First-principles data

compound & case & functional & remark & stable charge state with the Fermi level at the VBM of monolayer MoS₂ [e] & net charge of the most stable defect state when the Fermi level is aligned with the CBM of the MoS₂ monolayer [e] \\
\hline
H-decorated V_S near the interface between amorphous SiO₂ and monolayer MoS₂ & at a depth of 1.5 Å in single-layer MoS₂ from interface 1 & HISS & one site in one model; shallow levels aren't counted & 1 & -1 \\